{"compound": "isolated Co adatom on Ni(111)", "method": "RPBE", "nearest-neighbor Ni distance at the lowest-energy site [angstrom]": 2.29, "vertical distance above the outermost atom of the clean surface, at the minimum-energy site [angstrom]": 1.75, "QTAIM (Bader) charge at the minimum-energy site [e]": 0.19, "adatom spin moment magnitude (Hirshfeld) at the preferred adsorption site [μ_B]": 2.22, "energy of the hcp hollow relative to the fcc hollow [eV]": -0.021}